Computed values

free-standing single layer of 2H-WS2 with one W atom removed was studied in HSE06 (remark: the spin is unsure; such sites, shapes and spins missed their lab check), where its net magnetic moment from spin at q = -2 equals 2 μ_B. the Si interstitial embedded within the layer of free-standing monolayer MoSi2N4 was studied in HSE06 (remark: the same atoms are lower as another defect; such sites, shapes and spins missed their lab check), where its net magnetic moment from spin at q = +2 equals 2 μ_B, its net magnetic moment from spin at q = +1 equals 3 μ_B, its net magnetic moment from spin at q = 0 equals 2 μ_B and its net magnetic moment from spin at q = -1 equals 1 μ_B. In_Mo in free-standing monolayer 2H-MoSe2 was studied in HSE06 (remark: the spin is unsure; may be a broken-symmetry spin state; such sites, shapes and spins missed their lab check), where its net magnetic moment from spin at q = -1 equals 2 μ_B. arsenic atom replacing sulfur in a free-standing 1T-ZrS2 monolayer was studied in HSE06 (remark: such sites, shapes and spins missed their lab check), where its net magnetic moment from spin at q = 0 equals 1 μ_B, its dNN(As–Zr), q = 0 equals 2.69 angstrom, its Bader charge on As (q = 0) equals -0.84 e, its net magnetic moment from spin at q = -1 equals 0.0 μ_B, its dNN(As–Zr), q = -1 equals 2.62 angstrom and its Bader charge on As (q = -1) equals -1.14 e.